DFT results

Formula	Symmetry	System	Functional	Remark	Result
Cs2KYBr6	#225	+3.6% biaxial strain in (001), no Poisson relaxation	PET-OMAD-S+D3(BJ) (machine-learned potential)	-	E(ε) − E(0) 12.86 meV per atom; average in-plane normal stress (+ tensile, − compressive) 1.351 GPa
Cu3AsS2Se2	#42	+2.4% biaxial strain in (100), no Poisson relaxation	CHGNet 0.3.0 (machine-learned potential)	-	E(ε) − E(0) 8.847 meV per atom; average in-plane normal stress (+ tensile, − compressive) 2.745 GPa
CaInF6	Fm-3m	+3% biaxial strain in the (001) plane	DFT-r2SCAN	doubtful	E(ε) − E(0) 12.56 meV per atom
MgAl10O16	R3m	+0.8% uniaxial strain along [1-100]	DFT-r2SCAN	-	E(ε) − E(0) 0.551 meV per atom; σ_uniaxial (tensile > 0) 2.662 GPa